{"compound": "CaAg₄Sb₂", "space_group": "R3̄m", "method": "PBEsol", "C33 [GPa]": 81.54, "C44 [GPa]": 13.71, "ν_VRH": 0.382, "aggregate compressional wave velocity VP [km s⁻¹]": 3.312, "isotropic aggregate VS [km s⁻¹]": 1.447, "Debye temperature (elastic) [K]": 175.4}
{"compound": "ZnHfN₂", "space_group": "I4̄2d", "method": "PBEsol", "C33 [GPa]": 220.6, "C44 [GPa]": 69.50, "ν_VRH": 0.357, "aggregate compressional wave velocity VP [km s⁻¹]": 5.069, "isotropic aggregate VS [km s⁻¹]": 2.390, "Debye temperature (elastic) [K]": 338.3}
{"compound": "Mg₂HfGeSe₆", "space_group": "R3", "method": "PBEsol", "C33 [GPa]": 87.24, "C44 [GPa]": 20.86, "ν_VRH": 0.349, "aggregate compressional wave velocity VP [km s⁻¹]": 4.003, "isotropic aggregate VS [km s⁻¹]": 1.927, "Debye temperature (elastic) [K]": 226.5}
{"compound": "Ca2LaGaN", "space_group": "P4/mmm", "method": "HSE06", "C33 [GPa]": 111.9, "C44 [GPa]": 47.75, "ν_VRH": 0.241, "aggregate compressional wave velocity VP [km s⁻¹]": 4.955, "isotropic aggregate VS [km s⁻¹]": 2.895, "Debye temperature (elastic) [K]": 330.9}
{"compound": "SrMgAl₃", "space_group": "I4̄m2", "method": "HSE12", "C33 [GPa]": 114.4, "C44 [GPa]": 49.65, "ν_VRH": 0.189, "aggregate compressional wave velocity VP [km s⁻¹]": 6.223, "isotropic aggregate VS [km s⁻¹]": 3.854, "Debye temperature (elastic) [K]": 441.8}
{"compound": "CsLaTe₂", "space_group": "R3m", "method": "PBEsol", "C33 [GPa]": 47.28, "C44 [GPa]": 14.47, "ν_VRH": 0.281, "aggregate compressional wave velocity VP [km s⁻¹]": 2.897, "isotropic aggregate VS [km s⁻¹]": 1.598, "Debye temperature (elastic) [K]": 152.7}
{"compound": "Cd₄ZnSe₂Te₃", "space_group": "R3m", "method": "PBEsol", "C33 [GPa]": 79.12, "C44 [GPa]": 13.41, "ν_VRH": 0.346, "aggregate compressional wave velocity VP [km s⁻¹]": 3.425, "isotropic aggregate VS [km s⁻¹]": 1.661, "Debye temperature (elastic) [K]": 178.0}
{"compound": "NaCuS", "space_group": "P-6m2", "method": "PBEsol", "C33 [GPa]": 55.94, "C44 [GPa]": 13.41, "ν_VRH": 0.289, "aggregate compressional wave velocity VP [km s⁻¹]": 4.868, "isotropic aggregate VS [km s⁻¹]": 2.653, "Debye temperature (elastic) [K]": 337.2}
{"compound": "W₄Nb₃", "space_group": "I4/mmm", "method": "PBEsol", "C33 [GPa]": 431.9, "C44 [GPa]": 88.16, "ν_VRH": 0.324, "aggregate compressional wave velocity VP [km s⁻¹]": 5.204, "isotropic aggregate VS [km s⁻¹]": 2.656, "Debye temperature (elastic) [K]": 349.0}
{"compound": "Zr₄B₂TeSe", "space_group": "P6̄m2", "method": "PBEsol", "C33 [GPa]": 258.7, "C44 [GPa]": 120.8, "ν_VRH": 0.226, "aggregate compressional wave velocity VP [km s⁻¹]": 6.084, "isotropic aggregate VS [km s⁻¹]": 3.622, "Debye temperature (elastic) [K]": 456.8}
{"compound": "CsBiF₄", "space_group": "P4/mmm", "method": "LDA", "C33 [GPa]": 121.6, "C44 [GPa]": 21.18, "ν_VRH": 0.330, "aggregate compressional wave velocity VP [km s⁻¹]": 4.100, "isotropic aggregate VS [km s⁻¹]": 2.065, "Debye temperature (elastic) [K]": 264.0}
{"compound": "NaCa₂InBr₆", "space_group": "R3", "method": "PBEsol", "C33 [GPa]": 26.74, "C44 [GPa]": 9.78, "ν_VRH": 0.355, "aggregate compressional wave velocity VP [km s⁻¹]": 2.993, "isotropic aggregate VS [km s⁻¹]": 1.419, "Debye temperature (elastic) [K]": 149.2}